Computed values

When BiAgLi2 [Pm-3m] is calculated with RPBE (remark: doubtful: it includes the strain energy of another functional's geometry), the relative energy E_rel (reference: Fm-3m ordering) is 53.34 meV atom⁻¹.

We ran MACE-MPA-0 (machine-learned potential) on HgCs2Se [P4/mmm] (67% unlike-species pairs, P4/mmm ordering) and found that its relative energy E_rel (reference: Fm-3m ordering) is 70.70 meV atom⁻¹.

When TiHfSr2O6 [P4/mmm] (33% unlike-species pairs, P4/mmm ordering) is calculated with r2SCANh (remark: doubtful: it includes the strain energy of another functional's geometry), the relative energy E_rel (reference: Fm-3m ordering) is 13.81 meV atom⁻¹.

When Cs2YAgCl6 [P4/mmm] (P4/mmm order with 67% unlike pairs) is calculated with optB88-vdW (remark: doubtful: it includes the strain energy of another functional's geometry), the relative energy E_rel (reference: Fm-3m ordering) is 27.75 meV atom⁻¹.

We ran LAK on AgCs2SbCl6 [P4/mmm] (33% unlike-species pairs, P4/mmm ordering) (remark: doubtful: it includes the strain energy of another functional's geometry) and found that its relative energy E_rel (reference: Fm-3m ordering) is 58.23 meV atom⁻¹.

When Sr2ZrTiO6 [P4/mmm] (P4/mmm order with 33% unlike pairs) is calculated with PBE (remark: doubtful: it includes the strain energy of another functional's geometry), the relative energy E_rel (reference: Fm-3m ordering) is 19.75 meV atom⁻¹.

We ran PBEsol on Ca6SnGeO2 [P4/mmm] (P4/mmm order with 33% unlike pairs) and found that its relative energy E_rel (reference: Fm-3m ordering) is -3.147 meV atom⁻¹.

We ran PBE on Cs2LiSbCl6 [P4/mmm] (P4/mmm order with 33% unlike pairs) (remark: doubtful: it includes the strain energy of another functional's geometry) and found that its relative energy E_rel (reference: Fm-3m ordering) is 55.38 meV atom⁻¹.